First-principles data

When the (22-43) twin grain boundary in WC-structured TaN is calculated with LDA + Landauer transport (remark: the same calculation in r2SCAN missed its lab check on pure metals' clean boundaries; sensitive to the cell, as the crystal has few channels; its magnetic state is unsure), the area-normalized resistance is 67.5 fΩ m².